transition-state theory on RPBE with r²SCAN+rVV10's prefactor run on a single Au adatom on Al(111) under 1.5% of biaxial compression (remark: not checked against measurements) finished: rate per path of hopping in the easiest direction (25 °C) = 1.4e+10 s⁻¹, rate per path of hopping in the easiest direction (100 °C) = 3.6e+10 s⁻¹